rev-vdW-DF2 predicts that SiHCl3 on the Si-terminated RhSi(011) surface (MnP type, axes b < a < c) with a precoverage of 20.2 Rh per nm² (in-plane cell area 1.58 nm²) (remark: an adsorbed state may be short-lived; it may split as it lands) has a shortest bond from adsorbate Cl to surface Rh of 2.46 Å, a longest Cl-Si bond length within the adsorbate of 2.08 Å and a Si-H bond length within the adsorbate of 1.48 Å.